Simulation summary

Q: What does PBEsol give for TaAlCo4 (F-43m, No. 216)?
A: The formation energy per atom is -0.3 eV/atom.

Task: estimate the PBE result for TbMnBC (Pnma, No. 62).
Answer: formation energy per atom -0.1 eV/atom

Q: What does PET-MAD-S 1.6 (machine-learned potential) give for Al3As2Sb (Imm2, No. 44)?
A: The formation energy per atom is -0.5 eV/atom.

Task: estimate the PET-MAD-S 1.6 (machine-learned potential) result for VNbC2 (P4/mmm, No. 123).
Answer: formation energy per atom -0.6 eV/atom